With r2SCANh, we obtain for MoO₁₆Sn₁₁Sr₄ (P1) a density of 5.62 g/cm³ and an energy above competing phases of 198 meV/atom.
With r2SCAN, against HSE06's band edges, we obtain for a N-on-O substitution in wurtzite BeO a defect's donor level, below the conduction-band bottom of 8.15 eV, a defect's deepest level, from the nearer band edge of 2.83 eV and a dopant acceptor level above the valence-band top of 2.83 eV.
Calculations on Ge₂UZn (P4/mmm) with r2SCAN yield a shear modulus of 62 GPa and a Young's modulus of 152 GPa.
Calculations on Ba₁₆CS₃₂Sn₇ (P1) with r2SCAN+rVV10 yield a holes' distance to the next band at their edge of 0.06 eV, a holes' least distance to the next band, among the states near their edge of 0.02 eV and a distance from the holes' edge to the other spin's of 0.00 eV.
Calculations on the CuGePS(010) surface (Pca2₁) with r2SCAN yield an ionization potential of 5.02 eV.
Calculations on the As₂Ni₂O₈Sr(0001) surface (R3̄) with r2SCAN+U+rVV10 yield a semilocal electron affinity of 2.10 eV and a semilocal ionisation energy of 5.79 eV.
Calculations on AlCaNi₂ (P6₃/mmc) with r2SCAN yield a volume of 18.0 Å³ per atom.
With PBEsol, we obtain for Ni₂PdTe₄ (Fd3̄m) a volume of 22.2 Å³ per atom.